DFT results

Dy5AsS5(010) slab [C2/m] by DFT-r2SCAN => work function 2.89 eV
HfZrAgH3(102) slab [P4/nmm] by DFT-r2SCAN => work function 4.01 eV
CaScHf3N5(100) slab [C2/m] by DFT-r2SCAN => work function 1.38 eV
Ti3SnO(130) slab [Cmcm] by DFT-r2SCAN => work function 3.93 eV
Ca2NiSi3(134) slab [Fddd], no spin by DFT-PBEsol => work function 3.75 eV
Fe2Co [I4/mmm], (001) surface by DFT-r2SCAN => work function 3.85 eV
Co5Pt4Ga3 [C2/m], (10-1) surface by DFT-r2SCAN => work function 4.85 eV
Dy2NiSn6(131) slab [Cmmm], no spin by DFT-r2SCAN => work function 4.05 eV
LuBi2Cu3O3Se3 [Pmmn], (302) surface by DFT-r2SCAN => work function 3.76 eV
Ta4C5(100) slab [I4/m] by DFT-r2SCAN => work function 4.69 eV
V8O15(001) slab [P-1] by DFT-r2SCAN => work function 4.83 eV
Rh2HfSn [P63/mmc], (10-12) surface by DFT-r2SCAN => work function 4.16 eV
Y3Pd4(10-10) slab [R-3] by DFT-r2SCAN => work function 3.25 eV
TaFeSi2(110) slab [Pbam] by DFT-r2SCAN => work function 4.41 eV
TaSe3(001) slab [P21/m] by r2SCAN+rVV10 => work function 5.60 eV
Pd4Pt2Au3Bi(116) slab [I4/mmm] by r2SCAN+rVV10 => work function 4.91 eV
CaNi2Ga(001) slab [Pmma], no spin by DFT-r2SCAN => work function 3.26 eV
YZr3N4(01-15) slab [R-3m] by DFT-r2SCAN => work function 2.37 eV
TiFeCo(103) slab [Imma] by DFT-r2SCAN => work function 4.32 eV
TiW2Au(210) slab [P42/mmc] by DFT-r2SCAN => work function 4.42 eV
PtGe5As2 [P-1], (103) surface by r2SCAN+rVV10 => work function 4.81 eV
Ti3O(011) slab [Pmma] by DFT-r2SCAN => work function 3.80 eV
ZrAu(001) slab [P4/mmm] by DFT-r2SCAN => work function 4.43 eV
Ti4NiCd4(310) slab [I4/mmm] by DFT-r2SCAN => work function 3.98 eV
MoB4(10-11) slab [R-3m] by DFT (LDA) => work function 5.78 eV
Rb2Ir2PtGe3(001) slab [Pmmn] by DFT-r2SCAN => work function 1.39 eV
Ti4V2Ga2Ge4C3(010) slab [Cmc21] by DFT-r2SCAN => work function 4.13 eV
Sc2MgHfAs4 [I4/mmm], (100) surface by DFT-r2SCAN => work function 4.34 eV
CuAl(221) slab [Pm-3m] by DFT-r2SCAN => work function 4.46 eV
Zr4PbO2(10-15) slab [P63/mmc] by DFT-r2SCAN => work function 3.56 eV
Zr3Pb2C2 [R-3m], (0001) surface by r2SCAN+rVV10 => work function 4.95 eV
SmNi2Si2(105) slab [I4/mmm], no spin by DFT-r2SCAN => work function 3.76 eV